Simulation summary

Crystal & Space group & Case & Method & Remark & Result \\
\hline
baddeleyite-type hafnium(IV) oxide & - & S_O-Ca_Hf associate, charge +4, at a 3-fold site of O, C1 symmetry & RPBE at r2SCAN's lattice & the structure may be metastable in r2SCAN & average distance between the defect S atom and 3 neighboring O atoms 1.592 Å \\
Ti2CN & #141 & F_i, most stable site, F takes a site of N and pushes that atom out, F next to 6 Ti and 2 C and 1 N, one N atom moved from its own site to a site of C, host C displaced off the lattice sites, F taken from F2 gas & PBEsol on rescaled r2SCAN geometries & not checked against measurements; the lowest interstitial has a host atom off its site, which may take a high barrier to reach; in the undisturbed crystal it would dissolve less, bind to vacancies much more strongly and perhaps move faster & solution energy without ZPE correction 0.87 eV; solution energy including r2SCAN zero-point energy 0.90 eV \\